Within LDA, LaNiSb in P63/mmc is found to have a DOS within ~0.4 eV of EF of 0.619 states/eV per atom.
Within PBEsol+SOC, FeIrCuZn in F-43m (remark: doubtful: the average over energy may be far from the value at the Fermi level itself, and can even change the other way) is found to have a DOS within ~0.2 eV of EF of 0.729 states/eV per atom.
K2CaPbI6 in Fm-3m was studied in HSE06 (remark: doubtful), where its directionally averaged hole effective mass (harmonic mean) equals 1.082 mₑ.
Within MACE-MPA-0 (machine-learned potential), Ge3AsO4F3 in R3 is found to have a cell volume per atom of 18.6 A^3/atom.
In the lab, unstrained ZnSe (zincblende, F-43m) shows an electron mass of 0.14 m_e (300 K). Within HISS, wurtzite ZnSe in P63mc (-1.5% uniaxial strain along [1-100]) is found to have an average electron effective mass of 0.15 mₑ.
C6H23N3NiO7Te in P-1 was studied in HSE06, where its maximum local spin moment equals 1.733 μ_B.
AsAuF6 in Fm-3m (constrained to the SbAuF6 lattice) was studied in r²SCAN, where its average nearest-neighbour interatomic distance equals 1.862 Å and its mean bond length between the As site and its 6 nearest neighbours equals 1.757 Å.
NiAlPb in F-43m was studied in mBEEF, where its DOS within ~0.2 eV of EF equals 0.339 states/eV per atom and its Fermi velocity averaged over the Fermi surface equals 9.664 10⁵ m/s.